| Compound | Space group | System | Method | Remark | Result |
|---|---|---|---|---|---|
| rhombohedral MgAg3Ga3 | R-3, No. 148 | neutral silver vacancy, supercell of 28 atoms | DFT-LDA | - | D(E) averaged from about 0.4 eV below to about 0.4 eV above EF 0.266 states/eV per atom |
| tetragonal Cs3PtO4 | I4/mmm, No. 139 | - | rev-vdW-DF2 | - | D(E) averaged from about 0.4 eV below to about 0.4 eV above EF 0.952 states/eV per atom |
| Li2B2Se3S | C2 | - | hybrid DFT (HSE06) | - | mean atomic volume 16.8 Å3/atom |
| tetragonal Mg2AgGeTe4 | I-42m, No. 121 | antimony atom occupying a germanium lattice site, substitution level 1/5 | DFT-LDA | doubtful: it includes the strain energy of another functional's geometry | substitution energy 0.25 eV |